Calculated properties

We ran rev-vdW-DF2 on the reaction Ir(Me-amd)(CO)2* → Ir(CO)2* + Me-amd* on Ir(111) precovered with 1.9 Me-amd per nm² (1.61 nm² cell, Me-amd: N,N'-dimethylacetamidinate) (remark: DFT didn't follow the whole path) and found that its length of the breaking Ir-N bond in the transition state is 2.26 Å, its ν‡ (magnitude of the imaginary frequency, fixed slab) is 23 cm-1, its Bader charge on the adsorbate in the transition state (net) is -0.54 e and its zero-point energy contribution to the forward activation barrier is 0.00 eV.